[DFT-LDA] PbO, sheet, +6% in-plane uniaxial strain perpendicular to the shortest lattice vector: EA = 2.32 eV
[HSE] BiSbTe3, sheet (remark: doubtful): EA = 4.24 eV
[HSE] TlBr, sheet: EA = 2.17 eV
[WC] WS2, sheet: EA = 3.80 eV
[r2SCAN+rVV10] Ga3Te2Se, sheet, +4.5% biaxial strain in its plane (remark: doubtful): EA = 4.25 eV
[r²SCAN] Pt2SSe3, sheet (remark: doubtful): EA = 4.29 eV
[PBE+SOC] PtZrTiS6, sheet: EA = 5.27 eV
[rSCAN] SnSb2S2Te2, sheet, isotropic in-plane strain of +2% (remark: doubtful): EA = 5.04 eV
[revPBE+SOC] GeS, sheet, +0.75% uniaxial strain along a shortest lattice vector: EA = 3.23 eV
[r2SCAN+rVV10+SOC] MoTe2, sheet: EA = 3.91 eV
[PBE+SOC] Zr2Se3S3, sheet (remark: doubtful): EA = 5.18 eV
[GGA-PBEsol] Sb3GaSe4Te2, sheet, isotropic in-plane strain of +0.5% (remark: doubtful): EA = 4.67 eV
[r²SCAN] AgBiPCl, sheet, isotropic in-plane strain of +1% (remark: doubtful): EA = 3.37 eV
[GGA-PBE] GeBi2Te4, sheet, isotropic in-plane strain of -1% (remark: doubtful): EA = 4.77 eV
[PBEsol+D3] GeSnI4, sheet, isotropic in-plane strain of -1.5%: EA = 3.67 eV
[GGA-PBEsol] PbTiBr6, sheet, uniaxial Δa/a_0 = +3.2% at fixed transverse dimensions, with a the shortest lattice vector: EA = 5.26 eV
[r²SCAN] GaAsP2, sheet, uniaxially strained by -0.75% along a shortest lattice vector (remark: doubtful): EA = 5.26 eV
[PBE+D3(BJ)] Bi2Se3, sheet: EA = 5.18 eV
[r2SCAN+rVV10] CdGeCl6, sheet: EA = 4.89 eV
[MS2] Ti3SeS5, sheet: EA = 5.60 eV
[PW91] BiGe2SbS5, sheet, isotropic in-plane strain of +1.5% (remark: doubtful): EA = 5.03 eV
[optB86b-vdW] ZrSSe, sheet (remark: doubtful): EA = 5.32 eV
[r²SCAN] WMoS4, sheet: EA = 4.23 eV
[GGA-PBE] Zr2PtSe6, sheet, cell parameters taken from HfZr2Se6: EA = 4.91 eV